We ran r2SCAN+rVV10 on a ZrN(100)/tetragonal BaTiO3(100) junction and found that its shortest distance across is 2.08 Å and its interface dipole is -2.14 eV. When Fm-3m Al(100) on I41/a BaWO4(001) is calculated with r2SCAN+rVV10, the shortest distance across is 1.99 Å and the interface dipole is 1.71 eV. When a NbAs2(20-1)/CdSiAs2(110) junction is calculated with r2SCAN+rVV10, the shortest distance across is 2.51 Å and the interface dipole is 0.649 eV. When a Pt(111)/RbYS2(0001) junction, lattice match 2 is calculated with r2SCAN+rVV10, the shortest distance across is 3.40 Å and the interface dipole is 3.85 eV. When a Sr(0001)/cubic ZnS(110) junction is calculated with r2SCAN+rVV10, the shortest distance across is 2.87 Å and the interface dipole is -1.40 eV. We ran r2SCAN+rVV10 on a Rh(100)/AlInAs2(001) [zincblende (100)] junction and found that its shortest distance across is 2.38 Å and its interface dipole is 1.11 eV. We ran r2SCAN+rVV10 on a Ta2Se3(10-1)/Bi2O2Se(103) junction and found that its shortest distance across is 1.92 Å and its interface dipole is 0.654 eV. When Pm-3m HoMg(100) on P-43n Ag3PO4(100) is calculated with r2SCAN+rVV10, the shortest distance across is 1.89 Å and the interface dipole is -1.37 eV.